Ti in place of one Ni atom in the top plane of the Ni-terminated δ-Ni2Si(100) surface, axes b < a < c
functional: RPBE on rescaled rev-vdW-DF2 geometries
remark: the same calculation in rev-vdW-DF2 missed its lab check on pure metals; the clean slab may be magnetic
Ti-for-Ni substitutional energy E_subst (reference states: pure solid Ti, pure ferromagnetic solid Ni): 0.12 eV

Al in place of one N atom 0.8 Å below the N-terminated ε-TaN(10-11) surface, Al moves off-site on relaxation
functional: RPBE on rescaled rev-vdW-DF2 geometries
remark: the same calculation in rev-vdW-DF2 missed its lab check on pure metals
substitution energy (Al taken from solid Al, N returned to gaseous NH3 minus 3/2 H2): 0.94 eV
E_segr from a like site at 4.8 Å depth to this site (negative if exothermic): -6.38 eV

single Al-for-Sc substitution in the terminating Sc plane of ScSi(010), axes c < a < b
functional: r2SCAN+rVV10 on rescaled rev-vdW-DF2 geometries
remark: the same calculation in rev-vdW-DF2 missed its lab check on pure metals
substitutional formation energy E_form (Al supplied by solid aluminum, Sc removed to solid scandium): 2.13 eV

one Ge atom filling a single Rh vacancy 2.3 Å beneath the Al/Rh-terminated (110) facet of RhAl
functional: rev-vdW-DF2
remark: this method missed its lab check on pure metals; metastable, as a structure with a displaced host atom lies lower
substitutional formation energy E_form (Ge supplied by solid germanium, Rh removed to solid rhodium): 2.75 eV
E_segr from a like site at 4.3 Å depth to this site (negative if exothermic): -0.89 eV

one Ag atom filling a single Co vacancy 2.1 Å beneath the Al/Co-terminated (110) facet of CoAl
functional: rev-vdW-DF2
remark: this method missed its lab check on pure metals; run without spin, though it may be magnetic
Ag-for-Co substitutional energy E_subst (reference states: pure solid Ag, pure ferromagnetic solid Co): 1.37 eV
E_segr from a like site at 4.1 Å depth to this site (negative if exothermic): -0.58 eV

Si_Co antisite 0.1 Å below the Co/Si-terminated CoSi(100) surface
functional: RPBE on rescaled rev-vdW-DF2 geometries
remark: the same calculation in rev-vdW-DF2 missed its lab check on pure metals; the clean slab may be magnetic; run without spin, though it may be magnetic
Si-for-Co substitutional energy E_subst (reference states: pure solid Si, pure ferromagnetic solid Co): 0.58 eV

(110) face of molybdenum with one iridium atom incorporated substitutionally in its first atomic layer
functional: BEEF-vdW on rescaled rev-vdW-DF2 geometries
remark: the same calculation in rev-vdW-DF2 missed its lab check on pure metals
substitutional formation energy E_form (Ir supplied by solid iridium, Mo removed to solid molybdenum): -0.57 eV
E_segr from a like site at 4.4 Å depth to this site (negative if exothermic): -0.89 eV

In_Ti in Al3Ti(110) (Al-terminated, site depth 1.3 Å), In moves off-site on relaxation
functional: r2SCAN+rVV10 on rescaled rev-vdW-DF2 geometries
remark: the same calculation in rev-vdW-DF2 missed its lab check on pure metals; not fully relaxed
E_form(In_Ti) with respect to InH3(g) − 3/2 H2(g) and solid Ti: -0.16 eV
E_segr from a like site at 4.0 Å depth to this site (negative if exothermic): -0.47 eV

Cl in place of one Si atom 5.1 Å below the Si-terminated PtSi(011) surface, axes b < a < c
functional: rev-vdW-DF2
remark: this method missed its lab check on pure metals
reaction energy for substituting Cl for Si, consuming HCl(g) and yielding ½ H2(g) and Si(s): 3.01 eV

O_Ti defect at a depth of 2.8 Å in Si/Ti-terminated C54-TiSi2(131), oxygen atom shifts off its nominal site on relaxing, crystal axes a < b < c
functional: rev-vdW-DF2
remark: this method missed its lab check on pure metals
E_sub (O from H2O(g) − H2(g), Ti to Ti(s)): 3.19 eV
E_segr from a like site at 4.6 Å depth to this site (negative if exothermic): -0.10 eV

Cu(110) with one Cu atom 1.2 Å below the surface replaced by Ti
functional: r2SCAN+rVV10 on rescaled rev-vdW-DF2 geometries
remark: the same calculation in rev-vdW-DF2 missed its lab check on pure metals
substitutional formation energy E_form (Ti supplied by solid titanium, Cu removed to solid copper): 0.20 eV
E_segr from a like site at 3.7 Å depth to this site (negative if exothermic): -0.12 eV

Ag substituting for one Al atom at a depth of 2.3 Å in Al-terminated θ-CuAl2(001)
functional: RPBE on rescaled rev-vdW-DF2 geometries
remark: the same calculation in rev-vdW-DF2 missed its lab check on pure metals
substitutional formation energy E_form (Ag supplied by solid silver, Al removed to solid aluminum): 0.47 eV
E_segr from a like site at 4.7 Å depth to this site (negative if exothermic): 0.05 eV

one phosphorus atom replacing a host atom 4.0 Å beneath the (0001) face of ferromagnetic cobalt
functional: RPBE on rescaled rev-vdW-DF2 geometries
remark: the same calculation in rev-vdW-DF2 missed its lab check on pure metals
E_f(P_Co) vs. PH3(g) − 3/2 H2(g) and FM solid Co: -0.29 eV

B-substituted Al3Ta(110) (Al-terminated, one Al → B, site depth 1.1 Å)
functional: r2SCAN+rVV10 on rescaled rev-vdW-DF2 geometries
remark: the same calculation in rev-vdW-DF2 missed its lab check on pure metals
E_form(B_Al) with respect to BH3(g) − 3/2 H2(g) and solid Al: 1.17 eV
E_segr from a like site at 4.0 Å depth to this site (negative if exothermic): 0.65 eV

(110) face of tungsten with one aluminum atom incorporated substitutionally in its first atomic layer
functional: rev-vdW-DF2
remark: this method missed its lab check on pure metals
substitutional formation energy E_form (Al supplied by solid aluminum, W removed to solid tungsten): -1.06 eV
E_segr from a like site at 4.4 Å depth to this site (negative if exothermic): -1.14 eV

Pd_Ni defect 0.3 Å beneath the Ni/Si-terminated (111) surface of NiSi, indexed with b < a < c
functional: r2SCAN+rVV10 on rescaled rev-vdW-DF2 geometries
remark: the same calculation in rev-vdW-DF2 missed its lab check on pure metals
Pd-for-Ni substitutional energy E_subst (reference states: pure solid Pd, pure ferromagnetic solid Ni): -0.25 eV
E_segr from a like site at 4.0 Å depth to this site (negative if exothermic): -0.52 eV

B in place of one Ir atom 1.8 Å below the Ir(100) surface, B relaxes off the site
functional: BEEF-vdW on rescaled rev-vdW-DF2 geometries
remark: the same calculation in rev-vdW-DF2 missed its lab check on pure metals; the real surface reconstructs, unlike this one
E_form(B_Ir) with respect to BH3(g) − 3/2 H2(g) and solid Ir: -0.82 eV
E_segr from a like site at 3.8 Å depth to this site (negative if exothermic): -1.55 eV

As in place of one Si atom 4.6 Å below the Si-terminated NiSi2(111) surface
functional: BEEF-vdW on rescaled rev-vdW-DF2 geometries
remark: the same calculation in rev-vdW-DF2 missed its lab check on pure metals
E_form(As_Si) with respect to AsH3(g) − 3/2 H2(g) and solid Si: 0.12 eV

(111) face of platinum with one ruthenium atom incorporated substitutionally in its first atomic layer
functional: BEEF-vdW on rescaled rev-vdW-DF2 geometries
remark: the same calculation in rev-vdW-DF2 missed its lab check on pure metals
substitutional formation energy E_form (Ru supplied by solid ruthenium, Pt removed to solid platinum): 0.71 eV
E_segr from a like site at 4.6 Å depth to this site (negative if exothermic): 0.65 eV

Ni in place of one Ir atom 2.3 Å below the Al/Ir-terminated IrAl(110) surface
functional: rev-vdW-DF2
remark: this method missed its lab check on pure metals
Ni-for-Ir replacement energy (reference states: ferromagnetic solid for Ni, elemental solid for Ir): 0.49 eV
E_segr from a like site at 4.4 Å depth to this site (negative if exothermic): -0.25 eV

single As-for-Al substitution in the terminating Al plane of RuAl(100)
functional: rev-vdW-DF2
remark: this method missed its lab check on pure metals
E_form(As_Al) with respect to AsH3(g) − 3/2 H2(g) and solid Al: -0.66 eV
E_segr from a like site at 5.8 Å depth to this site (negative if exothermic): -0.46 eV

Ga in place of one Si atom 0.5 Å below the Si-terminated tetragonal WSi2(112) surface
functional: r2SCAN+rVV10 on rescaled rev-vdW-DF2 geometries
remark: the same calculation in rev-vdW-DF2 missed its lab check on pure metals
E_form(Ga_Si) with respect to GaH3(g) − 3/2 H2(g) and solid Si: -1.53 eV
E_segr from a like site at 4.4 Å depth to this site (negative if exothermic): -0.57 eV

Pd(111) with one Pd atom 4.5 Å below the surface replaced by P
functional: BEEF-vdW on rescaled rev-vdW-DF2 geometries
remark: the same calculation in rev-vdW-DF2 missed its lab check on pure metals
E_form(P_Pd) with respect to PH3(g) − 3/2 H2(g) and solid Pd: -1.08 eV

Ir on W's site in amorphous WN, mean over sites
functional: PBEsol on r2SCAN geometries
remark: not checked against measurements; a learned potential made the glass
ΔE_sub, reference: bulk Ir, bulk W: 1.78 eV

I in place of one Si atom in the top plane of the Ru/Si-terminated CsCl-type RuSi(110) surface, I relaxes off the site
functional: r2SCAN+rVV10 on rescaled rev-vdW-DF2 geometries
remark: the same calculation in rev-vdW-DF2 missed its lab check on pure metals
reaction energy for substituting I for Si, consuming HI(g) and yielding ½ H2(g) and Si(s): -0.15 eV
E_segr from a like site at 4.2 Å depth to this site (negative if exothermic): -5.95 eV

Ta(110) with one Ta atom 2.2 Å below the surface replaced by Ga
functional: rev-vdW-DF2
remark: this method missed its lab check on pure metals
E_form(Ga_Ta) with respect to GaH3(g) − 3/2 H2(g) and solid Ta: -1.40 eV
E_segr from a like site at 4.6 Å depth to this site (negative if exothermic): 0.34 eV

As in place of one Mo atom 2.3 Å below the Mo/Si-terminated tetragonal MoSi2(110) surface, As relaxes off the site
functional: r2SCAN+rVV10 on rescaled rev-vdW-DF2 geometries
remark: the same calculation in rev-vdW-DF2 missed its lab check on pure metals; metastable, as a structure with a displaced host atom lies lower
E_form(As_Mo) with respect to AsH3(g) − 3/2 H2(g) and solid Mo: 4.00 eV
E_segr from a like site at 4.6 Å depth to this site (negative if exothermic): -1.08 eV

Ru on Ti's site in amorphous TiN, mean over sites
functional: r2SCAN
remark: not checked against measurements; a learned potential made the glass
ΔE_sub, reference: bulk Ru, bulk Ti: 2.86 eV

C_Zr in ZrSi2(021) (Si-terminated, site depth 1.1 Å), axes c < a < b, C relaxes off the site
functional: r2SCAN+rVV10 on rescaled rev-vdW-DF2 geometries
remark: the same calculation in rev-vdW-DF2 missed its lab check on pure metals; metastable, as a structure with a displaced host atom lies lower
formation energy of substitutional C at the Zr site with respect to CH4(g) − 2 H2(g) and Zr(s): 6.23 eV
E_segr from a like site at 4.6 Å depth to this site (negative if exothermic): -0.63 eV

P in place of one Sc atom 2.6 Å below the Al/Sc-terminated Al3Sc(111) surface, P relaxes off the site
functional: rev-vdW-DF2
remark: this method missed its lab check on pure metals
E_form(P_Sc) with respect to PH3(g) − 3/2 H2(g) and solid Sc: 1.72 eV
E_segr from a like site at 4.9 Å depth to this site (negative if exothermic): -0.60 eV

(111) face of rhodium with one platinum atom incorporated substitutionally in its first atomic layer
functional: BEEF-vdW on rescaled rev-vdW-DF2 geometries
remark: the same calculation in rev-vdW-DF2 missed its lab check on pure metals
substitutional formation energy E_form (Pt supplied by solid platinum, Rh removed to solid rhodium): -0.38 eV
E_segr from a like site at 4.3 Å depth to this site (negative if exothermic): -0.33 eV

P-substituted CoSi2(111) (Si-terminated, one Si → P, site depth 6.1 Å)
functional: rev-vdW-DF2
remark: this method missed its lab check on pure metals; the thin clean slab is slightly more stable with its upper planes slid
E_form(P_Si) with respect to PH3(g) − 3/2 H2(g) and solid Si: -0.23 eV